Simulation summary

According to r²SCAN, O2Sc2Se (Fddd) has a me* of 1.10 m_e.
According to r²SCAN, O6PtScTa (P42nm) has a me* of 0.71 m_e.